First-principles data

PBE gives L11 NiCu (R-3m) (remark: doubtful: it includes the strain energy of another functional's geometry) a ΔE_f of 0.0 eV atom⁻¹.
rev-vdW-DF2 gives a 2D sheet of ordered SnSe₀.₅Te₀.₅ (with the lattice vectors of Ge₂SeTe) an average distance from each atom to its closest neighbor of 2.880 Å, a thickness excluding van der Waals radii of 9.236 Å and an avg. 1NN shell distance (Sn site) of 2.921 Å.
mBJ predicts that SnCSi₂O₈ (Immm) has an electron band mass of 0.44 m0.
rVV10 predicts that ordered Sn₀.₅Ge₀.₅S₀.₅Se₀.₅ (Pmc2₁) has a reciprocal of the direction-averaged inverse hole effective mass of 0.358 m0.
PBE gives VTlK₂F₆ (Fm3̄m) a volume per atom of 19 Å^3/atom.
PBE predicts that In₃CaNaP₄ (P4̄3m) has a reciprocal of the direction-averaged inverse hole effective mass of 0.210 m0, a G_VRH of 18.74 GPa, a Hill-averaged Young's modulus of 49.69 GPa, a C11 of 73.50 GPa and a C12 of 34.73 GPa.
PBE+U gives Eu2Pd5AlSi4 (Pmmm) a magnetic moment of 1.2 Bohr magnetons per atom.
PBE gives TmDyFe6 (P63/mmc) a ΔE_f of 0.2 eV atom⁻¹.
PBE predicts that B₂NP (R3m) has a volume per atom of 9 Å^3/atom.
PBE gives GaNiPdCu (F4̄3m) (pressure: 10 GPa) a volume per atom of 12 Å^3/atom.
PBE gives MoMnCdAl9 (P-6m2) a volume per atom of 17 Å^3/atom.
PBEsol predicts that ordered Ge₀.₅Si₀.₅O₂ (P2₁/c) has a calculated band gap of 3.0 eV.